formula, space group, theory, result
AuCu2NiSn2, C2/m, r2SCAN+rVV10, volume 16 Å³/atom
tetragonal manganese aluminum silicide (MnAlSi), "P4/nmm, #129", DFT (PBEsol), magnetic moment 0.5 μB/atom